Computed values

Mg2PtPd (space group Cmmm); PBEsol; density of states within about 0.4 eV of the Fermi level: 0.237 states/eV per atom
Ti3GaN2 (space group P63/mmc), O at the N position (ON), on 1 of 16 sublattice sites; OFR2; density of states within about 0.4 eV of the Fermi level: 0.485 states/eV per atom
Ca2AuCuP2 (space group P-6m2), Hg at the Au position (HgAu), on 1 of 4 sublattice sites; LDA; density of states within about 0.4 eV of the Fermi level: 0.325 states/eV per atom
Ba2YAg3Bi4 (space group P-4m2), neutral Bi vacancy (VBi) (site 1 of 3), 30 atoms per supercell; TM; density of states within about 0.4 eV of the Fermi level: 0.445 states/eV per atom
Hf2FePdCu2Al2 (space group Pmm2), Au at the Pd position (AuPd), on 1 of 4 sublattice sites; BEEF-vdW; density of states within about 0.4 eV of the Fermi level: 0.493 states/eV per atom; net spin moment of the cell: 0.000 μB; largest spin moment on one atom: 1.547 μB
L12 NbRh3, Pt at the Rh position (PtRh), 16.7% Pt-doped; PBEsol (remark: doubtful: the average over energy may be far from the value at the Fermi level itself, and can even change the other way); density of states within about 0.4 eV of the Fermi level: 0.589 states/eV per atom
purple gold (AuAl2), As at the Al position (AsAl), on 1 of 16 sublattice sites; AM05; density of states within about 0.4 eV of the Fermi level: 0.285 states/eV per atom
AgInSe2 (space group R-3m), Co substituting for Ag, 1 in 7; PBEsol; density of states within about 0.4 eV of the Fermi level: 0.291 states/eV per atom
La14YAl (space group P4/mmm), neutral La vacancy (site 3 of 5), 32-atom cell; rev-vdW-DF2; density of states within about 0.4 eV of the Fermi level: 1.476 states/eV per atom
La2Ni2SbP (space group P-6m2), Au at the Ni position (AuNi) (next to 3 Sb), on 1 of 8 sublattice sites; r2SCAN; density of states within about 0.4 eV of the Fermi level: 0.547 states/eV per atom
Ag4Al3 (space group R3), neutral Ag vacancy (VAg) (site 1 of 2), 28 atoms per supercell; r2SCAN; density of states within about 0.4 eV of the Fermi level: 0.293 states/eV per atom
Hf6RuGa2 (space group P-62m), neutral Hf vacancy (VHf) (14-fold site), 27 atoms per supercell; HSE06; density of states within about 0.4 eV of the Fermi level: 0.705 states/eV per atom